{"compound": "(110)-oriented Hg2SeTe surface", "space_group": "Pmc21, No. 26", "system": "7.8 Å thick", "method": "r2SCAN+rVV10", "remark": "doubtful: it includes the strain energy of another functional's geometry", "γ_surf [J/m^2]": 0.21}
{"compound": "AgAu2", "space_group": "Immm", "system": "(010) surface, 8.2 Å film", "method": "PBEsol", "⟨d_NN⟩ [Å]": 2.836, "geometric slab thickness excluding atomic radii [Å]": 6.056, "separation of the closest pair of atoms [Å]": 2.819}